Calculations on B1 InN with rSCAN (remark: doubtful: it includes the strain energy of another functional's geometry) yield an energy difference ΔE with respect to the wurtzite phase of 181.8 meV atom⁻¹. With DFT-PBEsol, we obtain for CoPt2Fe (space group R-3m) a free-carrier plasma energy averaged over all directions of 6.425 eV, a ħω_p,ab of 7.222 eV, an ω_p ∥ c of 4.418 eV, a ρ × λ (directional average) of 7.166 10⁻¹⁶ Ω m², a (ρλ)_ab of 5.693 10⁻¹⁶ Ω m² and a bulk resistivity × MFP, c direction of 14.85 10⁻¹⁶ Ω m². Calculations on Si1 Sn1 (space group P63/mmc) with GFN1-xTB (tight binding) (remark: doubtful: it relaxed to a cell whose proportions differ from the given one's by over 8%) yield a relative energy E_rel (reference: P2/c structure) of 164.0 meV atom⁻¹. With AM05, we obtain for Ba3 P1 (space group P63/mcm) a density of electronic states g(E) within roughly 0.2 eV on either side of the Fermi level of 0.829 states/eV per atom. With DFT-PBEsol, we obtain for Al1 As6 Ga7 Sb2 (space group Pm) (at the lattice parameters of Ga7AlP6Sb2) a mean NN distance of 2.403 Å and a mean distance between the arsenic site and the 4 closest atoms of 2.399 Å. Calculations on Gd1 La1 O3 (space group P3m1) (-2% equibiaxial strain in (0001)) with MACE-MPA-0 (machine-learned potential) yield an E_strained − E_unstrained of 9.691 meV atom⁻¹ and a mean in-plane stress σ_∥ (positive = tensile) of -5.154 GPa. Calculations on Al1 Ga1 In1 P3 (space group P3m1) (-1% equibiaxial strain in (10-10)) with PET-OMat-S (machine-learned potential) yield an E_strained − E_unstrained of 2.070 meV atom⁻¹ and a mean in-plane stress σ_∥ (positive = tensile) of -1.476 GPa. Calculations on C1 Ge3 (space group P63mc) (+2.25% equibiaxial strain in (0001)) with DFT-PBE yield a unit-cell parameter a of 3.739 Å, a lattice parameter c of 12.22 Å, a ρ_calc of 5.160 g/cm³, a mean NN distance of 2.162 Å, a smallest first-neighbour distance of carbon of 2.011 Å and a first-shell C bond distance (max.) of 2.235 Å. With PBE+D3, we obtain for Be1 Cd4 S8 Zn3 (space group Pm) (remark: doubtful: it includes the strain energy of another functional's geometry) an E_f of -0.8 eV per atom. Calculations on Cd2 S3 Te3 Zn4 (space group Cm) with MACE-MPA-0 (machine-learned potential) yield an E_f of -0.6 eV per atom. Calculations on CsCl-type YRh (external pressure of 4 GPa) with revPBE yield a theoretical band gap of 0.0 eV. Calculations on As1 Cl1 Cu2 (space group P3m1) with MACE-MPA-0 (machine-learned potential) (remark: without LO-TO splitting) yield an ω_max(Γ) of 240 cm^-1. Calculations on rhombohedral FeF3 with RPBE (remark: not the ground state) yield a magnetic moment per atom of 1.2 Bohr magnetons per atom. Calculations on H6 Na3 O7 Ta1 (space group R3) (+2.4% (0001) biaxial strain, out-of-plane dimension fixed) with DFT-PBE yield a mean NN distance of 1.471 Å, a smallest first-neighbour distance of sodium of 2.357 Å and a first-shell Na bond distance (max.) of 2.613 Å. With PET-OMat-S+D3(BJ) (machine-learned potential), we obtain for Br2 H2 K2 Sr1 (space group P4/mmm) an atomic volume of 31 A^3/atom. With AM05, we obtain for ZnP4 (space group P21/c) (remark: doubtful: it includes the strain energy of another functional's geometry) an E_f of -0.1 eV per atom. With SCAN, we obtain for Al2 Mo5 Ru1 (space group P-4m2) (remark: doubtful: it includes the strain energy of another functional's geometry) an E_f of -0.3 eV per atom. With DFT-r2SCAN, we obtain for Ge5 S1 Te4 (space group Cm) (+2.4% equibiaxial strain in (001)) a directionally averaged hole effective mass (harmonic mean) of 0.264 m_e, an E_strained − E_unstrained of 4.577 meV atom⁻¹ and a mean in-plane stress σ_∥ (positive = tensile) of 1.188 GPa. With DFT (LDA), we obtain for ZnCdSn2O6 (space group R3) (+3.6% uniaxial strain along [0001], other dimensions held) a theoretical smallest valence-to-conduction band gap at the same k-point of 1.289 eV. With PET-OMat-S (machine-learned potential), we obtain for GaAlSbBi (space group P3m1) a G_Hill of 23.37 GPa, a VRH-averaged elastic modulus E of 58.77 GPa, an elastic modulus C11 of 73.43 GPa, an elastic modulus C12 of 27.36 GPa, an elastic modulus C13 of 19.14 GPa and an elastic modulus C33 of 84.88 GPa. Calculations on Al2 Si2 Y1 (space group P-3m1) (external pressure of 6 GPa) with DFT-PBE yield a density of states at the Fermi energy of 0.319 states/eV per atom. Calculations on Hf1 O8 Ti3 (space group Cm) (-2% equibiaxial strain in (100)) with DFT-PBEsol yield a conduction-band effective mass of 1.62 m_e. When unstrained ZnS (sphalerite, F-43m) is measured, the band gap is 3.6 eV. Calculations on zinc-blende ZnS (space group F-43m) (-1.6% uniaxial strain along [001]) with DFT-PBEsol yield a theoretical smallest valence-to-conduction band gap at the same k-point of 2.050 eV. With PBE+D3(BJ), we obtain for LiDyPCl (space group R3m) a unit-cell parameter a of 3.927 Å, a lattice parameter c of 19.01 Å, a ρ_calc of 4.627 g/cm³ and a mean NN distance of 2.645 Å. Calculations on Ca1 Si2 Zr1 (space group Amm2) (+1% equibiaxial strain in (001)) with PET-OMat-S (machine-learned potential) yield an atomic volume of 20 A^3/atom. Calculations on As2 B1 In2 Sb1 (space group Imm2) (-2.25% equibiaxial strain in (001)) with DFT-PBEsol (remark: doubtful: the gap is so narrow that the bands may be crossed or inverted) yield a theoretical smallest valence-to-conduction band gap at the same k-point of 0.074 eV. Calculations on Ge1 O4 Si1 (space group Cmmm) (ε = +2.4% along [001], all other strain components zero) with PBE0@PBE yield a theoretical smallest valence-to-conduction band gap at the same k-point of 5.413 eV. Calculations on Nb1 O4 Ta1 (space group Cmmm) with MACE-MPA-0 (machine-learned potential) yield a bulk modulus B of 227 GPa. Calculations on Al3P2As (space group P3m1) with PET-OMAD-S (machine-learned potential) yield a frequency of the lowest Γ-point optical mode (negative values denote imaginary frequencies) of 70.84 cm^-1. Calculations on Al2 Co1 (space group P-3m1) (antiferromagnetic order between adjacent (10-10) planes) with DFT (LDA) yield a magnetic moment per atom of 0.0 Bohr magnetons per atom. Calculations on Cd1 Cu1 S2 (space group C2/m) (at the lattice parameters of CuZnS2) with DFT-PBEsol yield a mean NN distance of 2.273 Å and a mean distance between the cadmium site and the 6 closest atoms of 2.594 Å. With PET-OMat-S (machine-learned potential), we obtain for stannite Cu2FeSnS4 (+3% [110] uniaxial strain) an E_strained − E_unstrained of 4.224 meV atom⁻¹ and a σ_uniaxial (tensile > 0) of 2.150 GPa.